Calculated properties

Zn₂HgBe₃Te₆ [P3m1], neutral beryllium-site vacancy (V_{Be}) (site 2 of 3), 36-atom supercell, elemental reference states | DFT (PBEsol) | formation enthalpy: 1.18 eV
ordered Al₀.₂₅Ga₀.₇₅Te₀.₅S₀.₂₅Se₀.₂₅ [Cm] | rev-vdW-DF2 | density ρ: 4.589 g/cm³ | avg. NN distance rNN: 2.488 Å | length of lattice vector a: 33.79 Å | b: 3.906 Å | lattice constant c: 6.730 Å | angle between the a and c axes of the conventional cell: 101.0 °
γ-brass In₄Ag₉ | r2SCAN meta-GGA | length of lattice vector a: 9.932 Å; vs experimental value: a = 9.922 Å (Al4Cu9 type)
InHf₆N [R-3], neutral helium interstitial defect (Heᵢ), 32 atoms per supercell | DFT (PBEsol) | DOS within ~0.4 eV of EF: 0.784 states/eV per atom
MnSbS₂Cl(010) [Pnma], film thickness 7.5 Å | sX-LDA (remark: not the ground state) | highest spin magnetic moment among all atomic sites: 4.693 μ_B
Hg₂SnCs₂Te₄ [P-1], neutral cesium-site vacancy (V_{Cs}), 36 atoms per supercell | r2SCAN meta-GGA | calculated largest energy gap near the Fermi level: 0.325 eV | calculated occupied-unoccupied gap: 0.000 eV
GeSi₅C₅Sn [P3], phosphorus substitutional on silicon (P_{Si}) (site 1 of 3), substituted fraction x = 1/15 | r2SCAN meta-GGA | length of lattice vector a: 5.686 Å | lattice constant c: 5.404 Å | mean distance between the dopant and its 3 nearest neighbours: 1.847 Å | relative change in volume per atom: -0.203 %
WC-type HfS(11-20) [P-6m2], film thickness 6.7 Å | WC (remark: doubtful: it includes the strain energy of another functional's geometry) | surface energy σ: 2.08 J m-2
Mo₂MgSi₂ [P4/mbm], neutral oxygen interstitial defect (Oᵢ), 30-atom supercell, elemental reference states | r2SCAN meta-GGA | formation enthalpy: -1.10 eV
CdSbSe₂I(100) [C2/m], film thickness 13.5 Å | rev-vdW-DF2 | ionisation energy: 5.34 eV
GaInZn₂Sr(100) [Imm2], film thickness 8.7 Å | r2SCAN meta-GGA | avg. NN distance rNN: 2.743 Å | z_max − z_min of the slab's atomic positions: 6.991 Å | minimum distance between any two atoms: 2.517 Å
Cr3NAs [I4/mcm], (100) surface, 10.5 Å film | r2SCAN+rVV10 (remark: doubtful: the cells may be in different spin or electronic states, so their differences needn't come from the stated change) | surface energy σ: 1.12 J m-2
2H-WTe₂, calcium substitutional on tungsten (Ca_{W}), substituted fraction x = 1/8 | r2SCAN meta-GGA | calculated occupied-unoccupied gap: 0.000 eV
Al₈Cu(110) [I4/mmm], film thickness 11.9 Å | HISS | calculated electronic band gap: 0.00 eV
Ag₅Ti₂(110) [I4/mmm], film thickness 6.1 Å | WC | work function φ: 3.94 eV
Bi₂Se₂Te [R3m] | r2SCAN+D4 | harmonic mean of the directional hole effective masses: 0.339 m0